First-principles data

Compound	Symmetry	Functional	Remark	Result
DyTcB2	Pnma	DFT-r2SCAN	-	energy liberated by reaction with solid Al 0.73 eV per Al atom; first-stage gravimetric Al uptake capacity 7.2 %
tetragonal NiZnAl₂	P4₂/mnm	DFT-r2SCAN	the crystal is unstable	energy liberated by reaction with solid Al 0.27 eV per Al atom
hexagonal Nb₂PS	P6̄m2	DFT-r2SCAN	the crystal is unstable	energy liberated by reaction with solid Al 0.88 eV per Al atom